The reaction butanal → butanal* (bound by its C and its O) on hydroxylated m-ZrO2(-111) with 4.5 × 10¹⁴ bridging OH/cm² (1.33 nm² supercell) was studied in r2SCAN+rVV10, where its atoms-in-molecules (AIM) charge of the reacting Zr atom at the transition state equals 2.69 e and its atoms-in-molecules (AIM) charge of the reacting C atom at the transition state equals 1.04 e.